Calculated properties

formula & symmetry & system & functional & remark & result \\
\hline
unsupported 6-cation-layer Hf0.5Zr0.5O2 (111) slab cleaved from the monoclinic P21/c phase & - & Hf and Zr in alternate planes, bare, doped with 2 N for O and 1 O vacancy per 49 Å² cell, dopants in the outermost cation layer & LDA on r2SCAN+rVV10 geometries & not checked against measurements & E_sol (NH3 in, H2O out) 2.601 eV per N; change in the vacuum level difference across the slab relative to the undoped slab (surface closer to the dopants minus surface farther away) -0.71 eV \\
glassy WO3 & - & reaction W-O + HCl → W-Cl + H-O of one molecule with one W-O bond, once reacted, at one 1.76-Å bond, selected as giving a low product energy, whose attacked W carries 5 O and whose leaving O carries 2 W set at 126° to the bond & r2SCAN+rVV10 & a learned potential made the glass; its cells are open ones, with large voids; the molecule splits at another bond first & Bader charge on W at the site of attack 2.95 e; atoms-in-molecules (AIM) net charge of the leaving oxygen -1.32 e; partial charge (Bader) on the molecule's Cl -0.51 e; QTAIM charge of the transferred H atom 0.64 e \\
Ru(acac)3 on Ru(10-15) with 5.9 preadsorbed O atoms per nm² & - & 1.69 nm² cell, acac: acetylacetonate & optB88-vdW//rev-vdW-DF2 & the same calculation in rev-vdW-DF2 missed its lab check on clean surfaces; the layer rearranges into a higher form than its reference, and a lower one may exist; the search may have missed a lower arrangement of the layer & binding energy to the surface (negative if bound) -3.45 eV; change in E_ads with respect to the pristine surface (positive = less strongly bound) 2.18 eV \\
MgO & Fm-3m & vanadium substitutional on magnesium, energetically preferred configuration in each charge state & HSE06 & not checked against measurements & charge-state +2 relaxation volume, Fermi level pinned to the valence band edge 1.7 Å³; ΔV_rel (q = +2, EF = EC) 22.3 Å³ \\